Simulation summary

ωB97M-V/SMD//B3LYP-D4 predicts that the aqueous oxidation of the Si-Si bond of SiF-Si across the dimer of a nine-atom cage cut from Si(100) and capped with H (a cluster model of silicon) by H2O2 (stepwise oxidative pathway, 1 M etchant, 3 added explicit waters) (remark: this method missed its lab check; in ωB97M-V/SMD it lies below a neighboring minimum, so is no barrier from that side) has a Gibbs energy of the first transition state relative to the separated reactants (Si-O forms and H transfer, 25 °C) of 62.6 kJ/mol.
ωB97M-V/SMD//B3LYP-D4 predicts that the aqueous cleavage of the Ge-Si bond of Ge(SiH3)2(OH)-SiH3 (a cluster model of SiGe) by F⁻ (3 further explicit waters, etchant at 1 mol/L, associative path) (remark: this method missed its lab check; no saddle was found, so a constrained structure stands in for it) has a Gibbs energy of the first transition state relative to the separated reactants (Ge-F forms, 25 °C) of 63.9 kJ/mol.